Simulation summary

According to GGA-PBEsol, PdMn₃ (space group Pm-3m, cubic) has a density of states within about 0.2 eV of the Fermi level of 1.252 states/eV per atom, a mean Fermi velocity of 3.250 10⁵ m/s, a spin polarisation near the Fermi level of 16.37 % and a largest spin moment on one atom of 0.481 μB.

At the GGA-PBEsol level, Ga₂Al₂GeSb₂Te (space group C2, monoclinic) shows a mean electron effective mass of 0.15 m_e.

According to r2SCAN+D3(BJ)-ATM, Ga3AlP3As (space group Pmm2) has a formation energy of -0.54 eV/atom.

At the r²SCAN level, Pb2GeSi9 (space group P3m1) shows a lowest optical phonon at the zone centre (negative if imaginary) of 29.22 cm⁻¹.

At the GGA-PBEsol level, Pb7Se5Te2 (space group R-3m) shows a lowest optical phonon at the zone centre (negative if imaginary) of 24.30 cm⁻¹.

At the GGA-PBEsol level, SnCd₄SiO₈ (space group F-43m, cubic) shows a shear modulus (Hill average) of 38.37 GPa, a Young's modulus (Hill average) of 106.0 GPa, an elastic constant C11 of 198.1 GPa, an elastic constant C12 of 124.5 GPa and an elastic constant C44 of 39.45 GPa.

At the HSE level, Ga₂Te₃ (space group I4₁md, tetragonal) (on the lattice of In2Te3) shows a calculated smallest direct gap of 1.628 eV.

At the B3LYP level, SnCa₂GeS₄ (space group P2/m, monoclinic) shows a lowest optical phonon at the zone centre (negative if imaginary) of -93.64 cm⁻¹.

At the r²SCAN level, ZrScY (space group P3m1, trigonal) shows a formation energy of 0.10 eV/atom.

At the HSE level, TlNbOBr4 (space group C2) (at 1 GPa) shows a calculated smallest direct gap of 1.998 eV.

At the r²SCAN level, SnSr₃O₄ (space group Amm2, orthorhombic) shows a mean electron effective mass of 1.23 m_e.

At the MACE-MPA-0 (machine-learned potential) level, Mg9CdIn2 (space group P-3m1) shows an elastic constant C44 of 14.18 GPa, a Poisson's ratio (Hill average) of 0.313, a longitudinal speed of sound in a polycrystal of 4.071 km/s, a transverse speed of sound in a polycrystal of 2.122 km/s and an elastic Debye temperature of 250.2 K.

At the HISS+SOC level, KInS (space group P21/m) (+2% biaxial strain in the (001) plane) shows a calculated band gap of 1.57 eV.

At the PET-MAD-S 1.6 (machine-learned potential) level, PdAg₅ (space group R32, rhombohedral) shows a formation energy of -0.03 eV/atom.

According to r²SCAN, Lu2C3N6 (space group C2/m) (on the lattice of Y2C3N6) has a calculated smallest direct gap of 3.040 eV.

At the SevenNet-0 (machine-learned potential) level, Bi₂TlAl (space group I-42d, tetragonal) shows a bulk modulus of 29 GPa.